First-principles data

Q: What does DFT-PBEsol give for GeSi2C2 in R3m (biaxially strained by +1.6% in the (0001) plane)?
A: The density of states within about 0.2 eV of the Fermi level is 0.120 states/eV per atom, the energy relative to the unstrained cell is 5.763 meV/atom and the mean in-plane stress, positive in tension is 4.822 GPa.

Task: estimate the DFT-PBEsol result for RuCoPtIr in P4mm.
Answer: density of states within about 0.2 eV of the Fermi level 1.143 states/eV per atom, mean Fermi velocity 3.645 10⁵ m/s, spin polarisation near the Fermi level -27.29 % and largest spin moment on one atom 1.443 μB

Q: What does DFT (r2SCAN) give for AuBi4 in Ccce?
A: The density of states within about 0.2 eV of the Fermi level is 0.362 states/eV per atom.

Q: What does WC give for WRe2 in Fmmm?
A: The density of states within about 0.2 eV of the Fermi level is 0.934 states/eV per atom.

Q: What does rev-vdW-DF2 give for Ag2CuSn in Pmm2?
A: The density of states within about 0.2 eV of the Fermi level is 0.256 states/eV per atom.

Task: estimate the DFT-PBEsol result for Heusler MnCo2Si (cell parameters taken from MnCo2Ge).
Answer: density of states within about 0.2 eV of the Fermi level 0.322 states/eV per atom, mean Fermi velocity 4.898 10⁵ m/s, spin polarisation near the Fermi level 99.41 % and largest spin moment on one atom 2.899 μB
In the lab, unstrained MnCo2Si (Heusler, Fm-3m) shows an ordered moment of 3.57 μB (for Mn).

Task: estimate the DFT-PBE result for TiWN2 in R-3m.
Answer: density of states within about 0.2 eV of the Fermi level 0.535 states/eV per atom and mean Fermi velocity 6.000 10⁵ m/s

Task: estimate the DFT-PBEsol result for Hf2Au3In3 in Amm2.
Answer: density of states within about 0.2 eV of the Fermi level 0.495 states/eV per atom

Task: estimate the PBE+D3(BJ) result for NbMoN2Br2 in P-6m2 (cell parameters taken from NbMoN2I2).
Answer: density of states within about 0.2 eV of the Fermi level 0.959 states/eV per atom

Task: estimate the PBE+D3(BJ) result for NbWS4 in Cm ((100) biaxial strain, ε∥ = +2%, ε⊥ = 0).
Answer: density of states within about 0.2 eV of the Fermi level 0.431 states/eV per atom, energy relative to the unstrained cell 11.11 meV/atom and mean in-plane stress, positive in tension 5.091 GPa

Task: estimate the PW91 result for HgNb2 in P63/mmc.
Answer: density of states within about 0.2 eV of the Fermi level 0.635 states/eV per atom

Task: estimate the DFT-PBE result for PdCo5 in P-6m2 ((11-20) biaxial strain, ε∥ = +2.4%, ε⊥ = 0).
Answer: density of states within about 0.2 eV of the Fermi level 1.015 states/eV per atom, spin polarisation near the Fermi level -67.32 %, largest spin moment on one atom 1.807 μB and mean in-plane stress, positive in tension 9.617 GPa